First-principles data

Within r2SCAN, CdSe (space group F-43m) (in tension along [100], other stresses relaxed) (remark: past the first instability in r2SCAN) is found to have a distance between the Cd-Se neighbours that the load stretches most (at 27.5% tensile strain) of 2.774 Å, a distance between the Cd-Se neighbours that the load stretches most (at 30% tensile strain) of 2.793 Å, a distance between the Cd-Se neighbours that the load stretches most (at 32.5% tensile strain) of 2.814 Å, a distance between the Cd-Se neighbours that the load stretches most (at 35% tensile strain) of 2.835 Å, a distance between the Cd-Se neighbours that the load stretches most (at 37.5% tensile strain) of 2.857 Å and a distance between the Cd-Se neighbours that the load stretches most (at 40% tensile strain) of 2.880 Å.